{"formula": "SnInHf4", "sg": "Cmmm", "xc": "PET-MAD-S 1.6 (machine-learned potential)", "ΔH_f [eV/atom]": -0.23}
{"formula": "Sc2OsCu", "sg": "P4/mmm", "xc": "DFT (LDA)", "ΔH_f [eV/atom]": -0.42}
{"formula": "PbZr2", "sg": "I4/mcm", "xc": "OFR2", "ΔH_f [eV/atom]": -0.23}
{"formula": "PdSrP", "sg": "P6_3/mmc", "xc": "DFT-r2SCAN", "ΔH_f [eV/atom]": -1.12}
{"formula": "Au2SrGeS2Se2", "sg": "P1", "xc": "DFT-r2SCAN", "ΔH_f [eV/atom]": -0.79}
{"formula": "Mo2VRuN2", "sg": "Amm2", "xc": "DFT-r2SCAN", "ΔH_f [eV/atom]": -0.26}
{"formula": "SbS3", "sg": "Cmcm", "xc": "DFT-r2SCAN", "remark": "doubtful: it includes the strain energy of another functional's geometry", "ΔH_f [eV/atom]": -0.01}
{"formula": "BaPb3S4", "sg": "P4/mmm", "xc": "DFT-r2SCAN", "ΔH_f [eV/atom]": -1.09}
{"formula": "ordered Ba0.25Sr0.75AuSi", "sg": "C2/m", "xc": "WC", "remark": "doubtful: it includes the strain energy of another functional's geometry", "ΔH_f [eV/atom]": -0.66}
{"formula": "ScCa2SbO6", "sg": "Fm-3m", "xc": "DFT-PBEsol", "ΔH_f [eV/atom]": -2.64}
{"formula": "CuPrO3", "sg": "R-3c", "xc": "SevenNet-0 (machine-learned potential)", "ΔH_f [eV/atom]": -1.98}
{"formula": "HfB12", "sg": "Fm-3m", "xc": "RPA@r2SCAN", "ΔH_f [eV/atom]": -0.18}